First-principles data

In the lab, Zr2InN (P63/mmc) shows a density of 7.53 g/cm³ (hexagonal, X-ray density). When Zr2InN MAX phase is calculated with r²SCAN, the density is 7.40 g/cm^3, the energy above the convex hull of competing phases is -18 meV/atom, the cohesive energy Ec is 5.87 eV atom⁻¹ and the DOS at the Fermi level is 0.40 per eV per atom.
When Na2PdC2 (sodium palladium carbide) in P-3m1 is calculated with a photodiode's simulation (drift-diffusion, with HSE06's gap and AMSET on r2SCAN's bands), the PD bandwidth is 4.47 GHz, the efficiency-bandwidth product is 4.47 GHz, the saturation current density J_sat is 180.71 A/cm² and the photodiode quantum efficiency (QE) at 193 nm is 100 %.